According to PET-OMat-S (machine-learned potential), ZnIrLa (space group P-62m) has a bulk modulus B0 of 92 GPa.